{"compound": "Sn3InSb", "space_group": "C2/m", "system": "(401) surface plane", "method": "r²SCAN+rVV10", "work function φ [eV]": 4.6}
{"compound": "RhSF", "space_group": "C2/m", "method": "r2SCAN", "bulk modulus B_0 [GPa]": 37}